Simulation summary

## La3LuTe2SeS (space group Pm)
DFT-LDA results
density of states within about 0.4 eV of the Fermi energy: 0.536 states/eV per atom

## AuTa4C2As (space group P-6m2, no. 187), Si atom occupying an As lattice site, 1 out of 4
rev-vdW-DF2 results
density of states within about 0.4 eV of the Fermi energy: 0.377 states/eV per atom